Computed values

When ZrSiO4 (zircon, I41/amd) is measured, the bulk modulus is 234 GPa (single crystal, 298 K, assumed K' of 4; data considered anomalous, high-pressure X-ray diffraction). When ZrSiO4 (Cmmm) is calculated with SevenNet-l3i5 (machine-learned potential), the bulk modulus is 247 GPa.
We ran MACE-MPA-0 (machine-learned potential) on monoclinic NiPtGeSi (P2₁/m, no. 11) and found that its bulk modulus is 146 GPa.
We ran rev-vdW-DF2 on NbWSe2Te2 (P-6m2) and found that its bulk modulus is 44 GPa.
When orthorhombic CuPt₂Co (Pmmm, no. 47) is calculated with SevenNet-l3i5 (machine-learned potential), the bulk modulus is 196 GPa.
We ran SevenNet-l3i5 (machine-learned potential) on monoclinic Zn₄CdMgO₆ (Cm, no. 8) and found that its bulk modulus is 120 GPa.
When cubic InLiRbCsCl₆ (F4̄3m, no. 216) is calculated with MACE-MPA-0 (machine-learned potential), the bulk modulus is 21 GPa.
When hexagonal Pd₆SiGe₂ (P6̄, no. 174) is calculated with PET-OMat-S (machine-learned potential), the bulk modulus is 144 GPa.
When monoclinic ordered Sn₀.₅Si₀.₃₇₅Ge₀.₁₂₅ (Cm, no. 8) is calculated with GFN1-xTB (tight binding), the bulk modulus is 61 GPa.